Computed values

We ran DFT-r2SCAN on intermetallic IrCo5Ni (Cm, monoclinic) and found that its electronic DOS in a window of about ±0.4 eV centered on the Fermi energy is 0.938 states/eV per atom, its spin polarization near EF is -62.03 % and its largest local magnetic moment (spin contribution) is 1.950 μB.

When As1 La2 Te1 (P4/mmm, tetragonal) is calculated with MACE-MPA-0 (machine-learned potential), the frequency of the lowest Γ-point optical mode (negative values denote imaginary frequencies) is 60.70 1/cm.

We ran DFT-r2SCAN on Se substituting for Cl in rorisite (CaFCl) (P4/nmm) (under +1.2% of biaxial strain in the (001) plane, 1 in 8) and found that its net spin magnetisation per cell is 1 μB and its largest local magnetic moment (spin contribution) is 0.627 μB.

When palladium cobalt antimonide (PdCoSb4) (P21/c, monoclinic) is calculated with DFT-HSE06, the formation energy per atom is -0.22 eV per atom.

We ran HSEsol on a (11-20) slab of intermetallic CaZn (R-3m, rhombohedral) (10.9 Å thick layer) and found that its calculated VBM–CBM gap is 0.00 eV.

When Nb2AuC (R3m) is calculated with DFT-PBEsol, the Debye temperature (elastic) is 347.4 K.

When a (11-20) slab of Al3 In1 P2 Sb2 (R3m, rhombohedral) (8.4 Å thick layer) is calculated with DFT-HSE06, the calculated min. direct gap is 1.905 eV.

We ran DFT-HSE06 on a (100) surface slab of As1 La1 Pd1 Rh1 Sb1 (about 9 Å thick, orientation given in the ordered crystal's axes, with nickel in place of the outermost rhodium) and found that its electronic DOS in a window of about ±0.2 eV centered on the Fermi energy is 0.404 states/eV per atom.